According to HSE06//r²SCAN+rVV10, β-Si3N4(0001) with 6.0 × 10^14 cm⁻² OH and 6.0 × 10^14 cm⁻² NH (lateral cell area of 1.50 nm²) has a valence band edge of the top half of the slab, referenced to the vacuum level of -7.47 eV and a conduction band minimum of the slab's upper half relative to vacuum of -1.27 eV.
At the HSE06//r²SCAN+rVV10 level, rearranged bare monoclinic HfO2(001) after replacement of 2.8 O/nm² with 2 F each (lateral cell area of 1.05 nm²) shows a valence band edge of the top half of the slab, referenced to the vacuum level of -8.69 eV and a conduction band minimum of the slab's upper half relative to vacuum of -2.69 eV.
According to HSE06//r²SCAN+rVV10, a rearranged configuration of F-bearing a-Al2O3 after HF adsorption at 1.8 molecules/nm² (lateral cell area of 1.11 nm²) (remark: a rebuilt layer, which a real surface needn't reach; one patch of a glass that a learned potential made) has a valence band edge of the top half of the slab, referenced to the vacuum level of -9.38 eV and a conduction band minimum of the slab's upper half relative to vacuum of -2.82 eV.
According to HSE06//r²SCAN+rVV10, Si(100)(2×1)-Cl, one Cl atop each dimer atom (lateral cell area of 1.18 nm²) has a valence band edge of the top half of the slab, referenced to the vacuum level of -6.52 eV and a conduction band minimum of the slab's upper half relative to vacuum of -4.80 eV.